DFT results

Formula & Symmetry & System & Theory & Remark & Result \\
\hline
CrRhAs & P31m & vanadium dopant on a chromium site, 1 of 9 replaced & GGA-PBEsol & not the ground state; doubtful & DOS within ~0.4 eV of EF 0.841 states/eV per atom; degree of spin polarisation around EF 21.47 %; total magnetization of the cell 23.41 Bohr magnetons; largest on-site spin moment 3.059 Bohr magnetons \\
Ti3MoRuCo & P4mm & neutral V_Ru center, 24-site supercell & HSE06 & - & DOS within ~0.4 eV of EF 0.608 states/eV per atom; degree of spin polarisation around EF 5.35 %; total magnetization of the cell 2.944 Bohr magnetons; largest on-site spin moment 1.661 Bohr magnetons \\
LaGa6(101) & P4/nbm & d_slab = 9.4 Å & GGA-PBEsol & - & average nearest-neighbour interatomic distance 2.568 angstrom; slab thickness d between the centres of the outermost atoms 9.026 angstrom; shortest interatomic distance d_min 2.439 angstrom \\
L12 VCo3 & - & Ir_Co center, 1 of 24 replaced & r²SCAN & - & lattice parameter a 3.494 angstrom; average distance from the dopant site to its 12 nearest neighbors 2.515 angstrom; per-atom volume change ΔV/V0 1.551 % \\
Mg2Cd4SeTe5 & Pmm2 & Cu_Mg center (site 2 of 2), 1 of 4 replaced & r²SCAN & - & lattice parameter a 4.519 angstrom; unit-cell edge length b 4.517 angstrom; length of lattice vector c 19.31 angstrom; average distance from the dopant site to its 4 nearest neighbors 2.589 angstrom; per-atom volume change ΔV/V0 -2.310 % \\
Sn3Si6C & Imm2 & - & r2SCAN+D3(BJ) & - & DOS within ~0.2 eV of EF 0.119 states/eV per atom \\
Ge2MnTe4 & R-3m & Fe_Mn center, 1 of 4 replaced & rVV10 & doubtful & DOS within ~0.4 eV of EF 0.478 states/eV per atom; degree of spin polarisation around EF 15.07 %; total magnetization of the cell 7.985 Bohr magnetons; largest on-site spin moment 3.355 Bohr magnetons \\
Ti3Ir2NiGa3 & P-62m & - & optB86b-vdW & doubtful: it includes the strain energy of another functional's geometry & formation energy per atom -0.76 eV per atom \\
Ag4Al3(11-20) & R3m & d_slab = 4.4 Å & SCAN+rVV10 & doubtful: it includes the strain energy of another functional's geometry & surface energy 1.28 J/m² \\
InBiS & C2/m & sheet, 5 layers & vdW-DF-cx & - & electron affinity (EA) 4.18 eV \\
FeIr2(100) & C2/m & d_slab = 14.0 Å & GGA-PBEsol & not the ground state & DOS within ~0.2 eV of EF 1.203 states/eV per atom; degree of spin polarisation around EF 3.51 %; largest on-site spin moment 2.244 Bohr magnetons \\
ordered CaMg1.5Zn0.5 & R-3m & Sn_Zn center, 1 of 4 replaced & r²SCAN & - & DOS within ~0.4 eV of EF 0.566 states/eV per atom \\
NbVMo2B4 & Amm2 & (010) surface, 7.9 Å film & HISS & - & theoretical electronic band gap 0.00 eV \\
MoRuGe(11-20) & P-6m2 & d_slab = 8.4 Å & r²SCAN & - & workfunction 4.64 eV \\
MgO2 & Pa-3 & Rh substituting for Mg, 1 in 8 & GGA-PBEsol & - & total magnetization of the cell 1 Bohr magnetons; largest on-site spin moment 0.438 Bohr magnetons \\
Nb2MnIn & P4/mmm & - & GGA-PBEsol & - & V/N 16.5 Å^3/atom \\